DFT results

180° domain wall on (21-30) in wurtzite-type GaN containing a N vacancy, IDB*-type boundary kinked every 2½ cells, advancing by displacement of its kinks, defect in the +3 charge state, 87 Å² of wall per defect | r2SCAN on r2SCAN+rVV10 geometries (remark: not checked against measurements) | clean-wall barrier for an equal wall area 1.135 eV
Al_Zr + V_O complex at the (010)-plane 180° domain wall in Pca2₁ orthorhombic ZrO₂, sign change of the tetragonal order parameter at a locally Pbca wall, polar sheets in register, charge +1 defect at (x, y, z) = (0, 0, 0) and (-0.25, -0.25, 0.25) of the nonpolar parent cell, 3-fold O site, one such defect every 54 Å² of wall, O crosses the metal plane during wall migration | HSE06 on r2SCAN+rVV10 geometries (remark: not checked against measurements) | clean-wall barrier for an equal wall area 0.768 eV
N in place of O at the 180° domain wall on (010) in polar orthorhombic (Pca21) Hf0.5Zr0.5O2, with the tetragonal pattern reversed and the polar layers in register, which is locally Pbca, cations ordered in planes that alternate along c, charge -1, defect at (0.25, 0.25, 0.25) of the non-polar parent's cell, 4-fold O site, one defect per 53 Å² of wall, wall moving with oxygen crossing the cation plane | r2SCAN+rVV10 (remark: not checked against measurements) | clean-wall barrier for an equal wall area 0.743 eV
Nd-for-Li substitution at a (11-20)-plane 180° domain wall in the R3c phase of LiNbO₃, wall of Y type, charge +2, defect at (0.25, 0.25, 0.25) in the non-polar parent phase's rhombohedral cell, coverage of one defect per 82 Å² of wall | HSE06 on r2SCAN+rVV10 geometries (remark: not checked against measurements) | clean-wall barrier for an equal wall area 0.219 eV